DFT results

Crystal & Symmetry & System & Method & Result \\
\hline
SmHfSi & #139 & - & SevenNet-l3i5 (machine-learned potential) & ΔE_f -0.58 eV atom⁻¹ \\
Pt₈Cu₃AgGa₄ & #71 & at 10 gigapascals & DFT-PBEsol & mean density of states in a window of roughly ±0.4 eV centred on E_F 0.251 states/eV per atom \\